Simulation summary

## CsTlCdBr4 (space group P2_1/m, monoclinic)
r2SCAN+rVV10 shifted to the HSE06 gap results
direct absorption onset at α = 1 μm⁻¹: 4.50 eV
computed optical absorption onset relative to Eg: 0.10 eV
direct absorption onset at α = 10 μm⁻¹: 4.69 eV
direct contribution to the absorption coefficient at 589 nm: 0.00 per μm
ideal solar cell efficiency for a 0.5 μm thick absorber with direct absorption only: 0.0 %

## KSr4(BO3)3 (space group Ama2, orthorhombic)
r2SCAN shifted to the HSE06 gap results
direct absorption onset at α = 1 μm⁻¹: 6.80 eV
computed optical absorption onset relative to Eg: 0.80 eV
direct absorption onset at α = 10 μm⁻¹: 7.72 eV
direct contribution to the absorption coefficient at 589 nm: 0.00 per μm
ideal solar cell efficiency for a 0.5 μm thick absorber with direct absorption only: 0.0 %

## NaRaCuF6 (space group P312, trigonal)
r2SCAN shifted to the HSE06 gap results
direct absorption onset at α = 1 μm⁻¹: 4.22 eV
computed optical absorption onset relative to Eg: 0.00 eV
direct absorption onset at α = 10 μm⁻¹: 4.29 eV
direct contribution to the absorption coefficient at 589 nm: 0.00 per μm
ideal solar cell efficiency for a 0.5 μm thick absorber with direct absorption only: 0.0 %

## K3AgS2 (space group R-3c, rhombohedral)
r2SCAN+rVV10 shifted to the HSE06 gap results
direct absorption onset at α = 1 μm⁻¹: 4.00 eV
computed optical absorption onset relative to Eg: 0.61 eV
direct absorption onset at α = 10 μm⁻¹: 4.39 eV
direct contribution to the absorption coefficient at 589 nm: 0.00 per μm
ideal solar cell efficiency for a 0.5 μm thick absorber with direct absorption only: 0.2 %

## Na6InF12 (space group R-3, rhombohedral)
r2SCAN shifted to the HSE06 gap results
direct absorption onset at α = 1 μm⁻¹: 3.68 eV
computed optical absorption onset relative to Eg: 0.57 eV
direct absorption onset at α = 10 μm⁻¹: 4.04 eV
direct contribution to the absorption coefficient at 589 nm: 0.00 per μm
ideal solar cell efficiency for a 0.5 μm thick absorber with direct absorption only: 1.1 %

## TlTa(PO4)2 (space group P-3m1, trigonal)
r2SCAN shifted to the HSE06 gap results
direct absorption onset at α = 1 μm⁻¹: 4.95 eV
computed optical absorption onset relative to Eg: 0.40 eV
direct absorption onset at α = 10 μm⁻¹: 5.17 eV
direct contribution to the absorption coefficient at 589 nm: 0.00 per μm
ideal solar cell efficiency for a 0.5 μm thick absorber with direct absorption only: 0.0 %

## KNa2NiO2 (space group P21/c)
r2SCAN shifted to the HSE06 gap results
direct absorption onset at α = 1 μm⁻¹: 3.30 eV
computed optical absorption onset relative to Eg: 0.18 eV
direct absorption onset at α = 10 μm⁻¹: 3.34 eV
direct contribution to the absorption coefficient at 589 nm: 0.00 per μm
ideal solar cell efficiency for a 0.5 μm thick absorber with direct absorption only: 0.9 %

## LiVO2F2 (space group P2_1/c, monoclinic)
r2SCAN shifted to the HSE06 gap results
direct absorption onset at α = 1 μm⁻¹: 3.82 eV
computed optical absorption onset relative to Eg: 0.09 eV
direct absorption onset at α = 10 μm⁻¹: 3.83 eV
direct contribution to the absorption coefficient at 589 nm: 0.00 per μm
ideal solar cell efficiency for a 0.5 μm thick absorber with direct absorption only: 0.2 %